Simulation summary

bare W(110) versus amorphous Si3N4 with 4.3 NH2 and 4.3 NH per nm², initial uptake of dicarbonyl(methylcyclopentadienyl)(nitrosyl)molybdenum with no inhibitor, precursor at 10 Pa by transition-state theory on r2SCAN+rVV10 (no better than guessing on published processes) (remark: this method missed its lab check on sticking probabilities; first steps on ideal surfaces, not a film's selectivity; one patch of a glass that a learned potential made; the slab has a lower form; this approach missed its lab check on selectivity; uptake on W(110) may be too high) → log10(R_W(110)/R_Si3N4) for uptake at 150 °C 11.4, log10(R_W(110)/R_Si3N4) for uptake at 250 °C 10.3, log10(R_W(110)/R_Si3N4) for uptake at 350 °C 9.5